DFT results

With r²SCAN+U, we obtain for cubic perovskite lanthanum orthochromite a field gradient Vzz (La) of 0.00 ×10²¹ V/m², a field gradient Vzz (Cr) of 0.00 ×10²¹ V/m², a field gradient Vzz (O) of 3.36 ×10²¹ V/m², a field gradient's asymmetry (O) of 0.00, a quadrupole coupling size (O) of 2.08 MHz and a highest NQR line (O) of 0.623 MHz. Calculations on orthorhombic La7Pt2Au2 intermetallic (Imm2) with r²SCAN yield a calculated band gap with spin-orbit coupling of 0.00 eV. Calculations on orthorhombic CaAgIn4 intermetallic (Cmcm) with r²SCAN yield a volume of 24.8 Å³ per atom. With r²SCAN, we obtain for hexagonal Mg4Zn3 intermetallic (P6/mmm) a shear modulus of 30.4 GPa, a Young's modulus of 77.1 GPa, a Poisson ratio of 0.27, a density of 3.80 g/cm³, a hydrostatic bulk modulus of 54.7 GPa and a universal anisotropy index of 0.51.